With HSE06@PBE, we obtain for an ultrathin sheet of monoclinic ZrHfS₂Se₂ (Cm) (1 ML) an ionization potential of 6.17 eV.
With DFT (PBE), we obtain for Zn substituting for In (next to 10 In and 2 Sn) in In3Sn (Cmmm) (1 in 24) (remark: doubtful) a substitutional energy of 0.26 eV.